Simulation summary

[TASK] ZrFe2Pd9 (space group P4/mmm): electronic DOS in a window of about ±0.4 eV centered on the Fermi energy = 0.515 states/eV per atom, spin polarization around the Fermi energy = -25.64 %, largest atomic spin magnetic moment = 3.704 μ_B
[BEEF-vdW] Mn5Sn2Si (space group Cmmm) (remark: doubtful: the average over energy may be far from the value at the Fermi level itself, and can even change the other way): electronic DOS in a window of about ±0.4 eV centered on the Fermi energy = 0.950 states/eV per atom
[DFT (PBEsol)] Ba3Au2Zn2P4 (space group P-3m1), 2 GPa: electronic DOS in a window of about ±0.4 eV centered on the Fermi energy = 0.196 states/eV per atom
[DFT (PBEsol)] ZrTaCSn (space group P3m1): electronic DOS in a window of about ±0.4 eV centered on the Fermi energy = 0.441 states/eV per atom
[DFT (PBEsol)] LuNbSe4 (space group C2/c), (001) biaxial strain, ε = -1%: electronic DOS in a window of about ±0.4 eV centered on the Fermi energy = 0.208 states/eV per atom, energy difference ΔE with respect to the unstrained lattice = 1.512 meV atom⁻¹, mean biaxial stress (tension positive) = -0.980 GPa
[hybrid DFT (HSE06)] Zr4Ta2SiC4 (space group C2/m), 2 GPa: electronic DOS in a window of about ±0.4 eV centered on the Fermi energy = 0.269 states/eV per atom
[optPBE-vdW] Mg6Pt8ZnCd (space group Cmmm): electronic DOS in a window of about ±0.4 eV centered on the Fermi energy = 0.227 states/eV per atom
[DFT (PBEsol)] Mn2Ge (space group P63/mmc), spins alternating (11-20) planes: electronic DOS in a window of about ±0.4 eV centered on the Fermi energy = 0.978 states/eV per atom, largest atomic spin magnetic moment = 2.391 μ_B, energy relative to the FM-initialized state = 7.98 meV per Mn atom